orthorhombic AlIn2Sb3 (Cmc21, #36), zinc substitutional on aluminum, substitution level 1/4
functional: vdW-DF2
DOS within ~0.4 eV of E_F: 0.362 states/eV per atom

monoclinic GaIn2BSb4 (Pm, #6)
functional: DFT (LDA)
DOS within ~0.4 eV of E_F: 0.135 states/eV per atom
alloy formation enthalpy from the P3m1 parent compounds InBSb2 and InGaSb2: -1.095 meV atom⁻¹